formula  space group  method  result
sinkankasite MnAl(HPO4)2(OH)·6H2O  -  r2SCAN+U+rVV10  net magnetization 0.20 T
NiPd  C2/m, no. 12  DFT-r2SCAN  net magnetization 0.52 T; spin polarization at the Fermi level -77 %
Ni7Rh3  C2/m, no. 12  DFT-r2SCAN  net magnetization 0.87 T; spin polarization at the Fermi level -65 %
SrLa2Mn3O9  P-3m1, no. 164  r2SCAN+U  net magnetization 0.73 T; spin polarization at the Fermi level 100 %